Simulation summary

r²SCAN-D4//ωB97X-D3(BJ) gives the electron-induced heterolytic cleavage AlCl2Br → AlCl2⁺ + Br⁻ in the gas phase (remark: not checked against measurements) a 0 K thermochemical threshold energy of 8.82 eV. optB88-vdW//rev-vdW-DF2 gives the reaction cyclo[CH(SiH3)CHCHCHCH]* → cyclo[CH(SiH2)CHCHCHCH]* + H* on Si-terminated NiSi2(111) (remark: the same calculation in rev-vdW-DF2 missed its lab check) an activation barrier relative to the adsorbed reactant of 1.55 eV and a transition-state energy relative to the gas-phase reactant of 0.18 eV. HSE gives N occupying the oxygen site in underdense a-InGaZnO4 (ρ = 4.75 g cm⁻³) (O site with d(O–Ga) = 1.82 Å and d(O–In) = 2.15, 2.16 Å in the defect-free cell, εF at CBM, μ = ½E(N2) and ½E(O2)) (remark: a learned potential made the glass; not checked against measurements, and a related check on crystals missed; a single hole may be bound too weakly; one site in one model) a defect formation energy, q = 0 of 4.57 eV. rev-vdW-DF2 predicts that atomic H adsorbed on Ni-terminated δ-Ni2Si(100) (axes b < a < c) (surface cell area 1.05 nm²) (remark: the surface itself rearranges; at best metastable in rev-vdW-DF2) has a work function at a coverage of 23.9 per nm² of 5.10 eV and a q_Bader per adsorbate (average, 23.9 nm⁻²) of -0.27 e. RPBE predicts that LiPd2Sn in Fm-3m, No. 225 (remark: not checked against measurements; the lattice has imaginary phonons at 295 K in one or more functionals) has a SF, summed over both spins of 35.4 Å⁻², an average carrier speed at the Fermi level of 8.92 ×10⁵ m/s and a density of states at the Fermi level of 0.414 states/(eV atom). transition-state theory on optB88-vdW//r²SCAN+rVV10 predicts that bis(ethylcyclopentadienyl)ruthenium adsorbed on a full inhibitor layer of CF3COOH (bound by CF3COOH → C2O2F3* + ½ H2; 6.3 per nm²), less one molecule per cell, on Ru (0001), bare (cell footprint 1.57 nm², gas pressure set to 10 Pa) (remark: not checked against measurements; the inhibitors move aside, over an unknown barrier; with estimated vibrations) has a log10(equilibrium coverage) of the molecularly adsorbed species at 250 °C, as a fraction of sites and with reactions neglected of -3.6. r²SCAN+rVV10 gives the reaction Si-OH + NH3 → Si-NH2 + H2O of one molecule with one Si-OH bond in SiO2 (amorphous, Si:OH = 6:1, model formula Si36O75H6) (at one typical 1.61 Å bond of the attacked SiO4 unit, leaving O attached to 1 H and 1 Si, its other bond at 125° to this one) (remark: not checked against measurements; the glass is a bond-switching model) a pre-reactive complex energy relative to the separated reactants (free molecule and empty glass) of -0.18 eV. ωB97M-V//r²SCAN+rVV10 predicts that the reaction Ru(dmbd)(CO)3 → Ru(dmbd)(CO)2* + CO (Ru(dmbd)(CO)3 = tricarbonyl(2,3-dimethylbutadiene)ruthenium) on Si(100)-(2×1), with one H on each dimer atom (1.18 nm² cell) (remark: r2SCAN+rVV10 missed its lab check on barriers) has an activation barrier from the adsorbed state of 1.55 eV and an apparent activation energy relative to the separated reactants of 0.87 eV. one-shot HSE06 on r²SCAN+rVV10 orbitals and geometries gives a free-standing (011) slab of polar orthorhombic (Pca21) HfO2 with 8 cation layers (polar along c, each face carrying 1 HCl per 37 Å² surface cell) (remark: not checked against measurements; it may have no barrier to the lower form; sensitive to the arrangement of H; only metastable; the k-mesh can miss a band edge) an electron affinity of the P+ face measured from the bulk EC of 1.69 eV and an Eea relative to the bulk conduction-band edge (negatively polarised face) of 4.02 eV. rev-vdW-DF2//r²SCAN+rVV10 gives the etch step (*O)2SnF2 + HF(g) + H2O(g) → (*O)SnF3···*OH + H2O(g) (HF adding across the Sn-O back bond, with H2O as the proton's relay; once the site has reacted with 1 HF; Sn in place of the reacting Si atom; the site also has a dative bond to *OH) on α-cristobalite SiO2 cut along the (101) plane and hydroxylated to 4.9 Q³ Si–OH groups per nm² (1.63 nm² surface cell) (remark: not checked against measurements) an overall reaction energy (isolated reactants to isolated products) of -0.72 eV. HSE06-D3(BJ)//r²SCAN+rVV10 gives the reaction Si (adatom) + Ge (top layer) → Si (top layer) + Ge (adatom) (incorporation of an adatom) on clean Ge(001)-(2×1) surface (2.56 nm² surface cell) (remark: not checked against measurements) an incorporation energy (negative if favourable) of -0.27 eV. rev-vdW-DF2 predicts that the reaction MoCl4* → MoCl3* + Cl* on Mo(110) precovered with 8.0 Cl per nm² (1.12 nm² cell) (remark: this method missed its lab check on clean surfaces' barriers; the barrier may be far too high, as the path may not begin at the reactant's lowest pose; any barrier to entering the layer is left out) has a transition-state energy relative to the gas-phase reactant of -0.32 eV. PBE0-D3(BJ)//ωB97X-D3(BJ) predicts that the reaction TeO2Br2(g) → TeOBr2(g) + O(g) (remark: not checked against measurements) has a ΔE_diss(0 K) of 1.95 eV. r²SCAN+SOC + Boltzmann transport with a constant mean free path predicts that ZrPt in Cmcm, No. 63 (r2SCAN-relaxed structure, a < c < b) (remark: not checked against measurements; the lattice has imaginary phonons at 295 K in one or more functionals) has a Δρ⊥/ρ0 (orbital, averaged over three axes, Bλ = 100 T·nm) of 1.2 %, a Δρ⊥/ρ0 (orbital, averaged over three axes, Bλ = 1000 T·nm) of 34 %, a longitudinal orbital magnetoresistance Δρ/ρ at Bℓ = 100 T nm, averaged over three axes of 0.49 % and a longitudinal orbital magnetoresistance Δρ/ρ at Bℓ = 1000 T nm, averaged over three axes of 11 %. DFT-LDA predicts that Gd-substituted wurtzite Ga0.75Sc0.25N (8.33% cation-site substitution) (stress-free, single Ga32Sc12Gd4N48 special quasirandom structure, lowest-barrier path found without constraints for polarization reversal in 48 formula units) (remark: not checked against measurements) has a barrier height for polarization switching of 77.8 meV per formula unit. ωB97M-V/SMD//B3LYP-D4 predicts that aqueous-phase scission of the tin–oxygen bond in Sn(OH)3-OSn(OH)3 (a molecular model for SnO2) by HBr (reactants plus 3 explicit H2O, preformed etchant complex conc. 1 M, incoming group attaches to the metal first) (remark: this method missed its lab check; the change with temperature is unreliable; the metal has fewer neighbors than in many solids, so may react far more easily than its film; the metal may hold too few waters; ωB97M-V's barriers on metals are below measured ones; forms with a further bridge, which can be much lower, were left out) has a free energy of activation ΔG_act (80 °C, max. rise from reactants or any prior minimum) of 50.4 kJ/mol and a log10(k_Eyring/s⁻¹) per bond at 80 °C with 1 mol/L pre-associated etchant of 5.4. B3LYP-D4/C-PCM with no outer waters predicts that the [RuF5(OH)]³⁻ anion in water (doublet state, octahedral geometry) has an O–H bond length for the most positively charged H of 0.971 Å, a zero-point energy of 54.8 kJ/mol and a CN_Ru of 6. rev-vdW-DF2 predicts that CH3CH2CH3(ads) → CH3CH2CH2(ads) + H(ads) on HfSi(210) (Si termination, b < c < a setting) (remark: not checked against measurements) has a surface reaction energy ΔE, each adsorbate in its own cell of 0.59 eV. r²SCAN-D4//ωB97X-D3(BJ) gives the gas-phase ion-pair formation e⁻ + GaBr3(NHMe2) → GaBr3⁻ + HNMe2⁺ + e⁻ (remark: not checked against measurements) a 0 K thermochemical threshold energy of 7.34 eV. LAK on r²SCAN geometries predicts that a Zn atom (neighbours O at 1.88, 1.96, 2.09 and 2.15 Å; nearest metal Zn at 2.66 Å; 4.24 Å from the defect) at interstitial H (charge 0; as H on metal; nearest metals Zn at 1.7 Å, Zn at 1.8 Å, Zn at 2.4 Å, Zn at 2.7 Å and Zn at 3.4 Å) in amorphous Ga-Zn oxide (Ga:Zn = 1:5) (remark: a learned potential made the glass; the structure isn't a minimum in HSE06; this form is never the stable one in HSE06) has a local s spin magnetization inside the PAW sphere of -0.002 electrons, a p spin population ρp inside the atom's PAW sphere of 0.003 electrons and a d-projected spin population within the atomic PAW sphere of 0.009 electrons. LAK on r²SCAN geometries predicts that the 18 Ga atoms in amorphous In-Ga-Zn oxide (In:Ga:Zn = 1:1:2) (defect-free, quenched sample 6) (remark: such values missed their lab check; a learned potential made the glass) has an average magnitude of the ⁷¹Ga quadrupole coupling constant C_Q over all Ga atoms of 16.1 MHz and an average absolute nuclear quadrupole coupling constant (C_Q) of ⁷¹Ga for the 16 sites with 4-fold oxygen coordination of 16.7 MHz. rev-vdW-DF2 gives a RuCl adsorbate on Al-terminated RuAl(100) bearing 5.6 I atoms nm⁻² (surface cell area 1.07 nm²) (remark: this method missed its lab check on clean surfaces) a formation energy referenced to solid Ru and gas-phase HCl and H2 of 0.28 eV and an adsorption energy relative to that on the clean surface (positive = destabilized) of 0.74 eV. GGA-PBEsol predicts that Ba-substituted perovskite SrTiO3 (1 Ba on Sr sites per 4 formula units) ((001) film at 0% biaxial strain, space group Pm, pseudocubic axes a ≤ b, single domain at 0 K and fixed strain) (remark: the same calculation in r2SCAN+rVV10 missed its lab check; for one orientation of the dopants; seems to include a switch that may be irreversible; the cell is polar, so this may be a frozen ferroelectric's response; r2SCAN+rVV10 missed a lab check of how strain shifts anatase's soft mode; omits the quantum motion that keeps real SrTiO3 non-polar) has an out-of-plane induced polarization at 1 MV/cm (softer sense) of 37.49 μC/cm2 and an energy-storage density W at 1 MV/cm normal to the film in the softer sense of 3.77 J/cm³. DFT-LDA predicts that an antiparallel bilayer of ZrSe2 sliding from AbC AcB to AbC BaC stacking (at -4% biaxial strain, sites lettered from the bottom, anions in capitals) (remark: not checked against measurements) has a lattice constant (fixed at the monolayer value under this strain) of 3.561 Å, a C11 (2D, monolayer) of 50.3 N/m and a C12 (2D, monolayer) of 7.7 N/m. ωB97M-V//ωB97X-D3(BJ) predicts that the electron-attachment-induced cleavage of vapor-phase GeCl3(OCH2CF3) into neutral GeCl2(OCH2CF3) and the atomic chlorine anion (remark: not checked against measurements) has a 0 K thermochemical threshold energy of 0.21 eV. r²SCAN-D4/SMD//B3LYP-D4 with no outer waters predicts that the aqueous conversion of [Hf(HO2)2(OH)2(H2O)2] (distorted pentagonal bipyramidal, singlet, ligand bound by 2 O and 1 OH, protonated at O and coordinated O) to [Hf(HO2)2(OH)2(H2O)] (pentagonal bipyramidal, singlet, ligand bound by 2 O and 2 OH, protonated at coordinated O ×2) (balanced by liquid water; ligand, in any protonation state: peroxide) (remark: not checked against measurements) has a standard free energy change ΔG° at 25 °C of -4.3 kJ/mol. GGA-PBEsol gives iridium in Fm-3m, No. 225 (relaxed [100] tensile loading at a fixed hydrostatic pressure of 8 GPa, with the pressurized crystal as the stress and strain reference) (remark: past the first instability in r2SCAN) a σ_true at 27.5% tensile strain of 59.0 GPa, a σ_true at 30% tensile strain of 58.6 GPa and a σ_true at 32.5% tensile strain of 57.6 GPa. HSE06 + one-dimensional multiphonon theory predicts that a Ni_{Si} center in 3C-silicon carbide (spin-polarized, total moment 2 μB at charge state 0 and 3 μB at charge state -1) (remark: other routes probably dominate; such values missed their lab check badly, and real capture can be far faster) has a direct multiphonon-emission cross section for conduction-band electron capture at 300 K, q = 0 of 2.2e-20 cm², a direct multiphonon-emission cross section for conduction-band electron capture at 150 K, q = 0 of 1.6e-20 cm², a direct multiphonon-emission cross section for conduction-band electron capture at 450 K, q = 0 of 4.8e-20 cm², a direct multiphonon rate coefficient for electron capture at T = 300 K into the defect with initial charge q = 0 of 4.5e-13 cm³/s and an Eσ for electron capture near 300 K, initial charge state q = 0 of 0.03 eV. LAK on r²SCAN geometries predicts that an In atom (bonded to 4 O and 1 H; to 5 O without the defect; 1.86 Å from the defect) at an O vacancy holding one H (charge +1; as H on metal; the missing O was bonded to 1 In and 2 Ga; nearest metals Ga at 2.1 Å, In at 2.3 Å, Ga at 2.7 Å, Ga at 3.3 Å and In at 3.5 Å) in indium gallium oxide (amorphous, 3 In per 1 Ga) (remark: such values missed their lab check, which had only other elements; a learned potential made the glass) has a ¹¹⁵In nuclear quadrupole coupling constant (C_Q) of -241 MHz. r²SCAN predicts that N_{Te}–H_{i} in zinc telluride in F-43m, No. 216 (defect charge 0, point group C3v) has a H-N bond distance at the defect in the 64-site cell with one k-point of 1.026 Å and a net integrated spin magnetization of 0 μ_B. ωB97X-D3(BJ) gives gaseous InCl3(PMe3)⁺ (doublet, in loosely held pieces, cation of: trichloro(trimethylphosphine)indium) a net Hirshfeld charge on the In atom of 0.70 e, a lowest Hirshfeld (stockholder) charge at any one chlorine centre of -0.19 e, a maximum Cl partial atomic charge (Hirshfeld) of -0.15 e, a Hirshfeld atomic spin population of indium of 0.01, a lowest spin population on an individual chlorine atom from Hirshfeld analysis of 0.00 and a highest Cl Hirshfeld spin population of 0.04. HSE06 on r²SCAN geometries gives an O atom (bonded to 1 In and 2 Ga; 3.87 Å from the defect) at interstitial H (charge -1; as H on metal; nearest metals Ga at 1.7 Å, Zn at 1.8 Å, Zn at 2.7 Å, Ga at 3.0 Å and Ga at 3.1 Å) in In-Ga-Zn oxide (amorphous, 2:2:1 metal atomic ratio) (remark: such values missed their lab check; a learned potential made the glass; usually not the lowest form at this charge) a C_Q(¹⁷O) of 6.12 MHz.